AB-type thermal ALD of Mo on Mo(110) (A = MoF5, B = 1,3-cyclohexadiene), doses: 10 Pa for 2 s then 100 Pa for 10 s, with 5 s purges, chd: 1,3-cyclohexadiene by a mean-field microkinetic model on rev-vdW-DF2 (worse than guessing on published processes) (remark: this model missed its lab check; no growth of Mo; that may be false, as this functional puts deposition too far uphill; the outcome rests on a by-product's vapour pressure, which is very unsure) -> net Mo atom uptake per ALD cycle at 100 °C 0.00 atoms/nm²